Computed values

Q: What does MGGAC give for vanadium silicide (V5Si) [Cmmm]?
A: The calculated electronic band gap is 0.00 eV.

Q: What does BEEF-vdW give for the (100) surface of Pd4Au3Al [I4/mmm] (10.2 Å film)?
A: The calculated electronic band gap is 0.00 eV.

Q: What does HISS give for a (100)-oriented CuOSSc surface [P4/nmm] (thickness t = 3.6 Å)?
A: The calculated electronic band gap is 2.83 eV.

Task: estimate the sX-LDA result for the (100) surface of cesium rhodium oxide (Cs4RhO4) [I4/m] (thickness t = 17.2 Å) (remark: not the ground state).
Answer: calculated electronic band gap 1.18 eV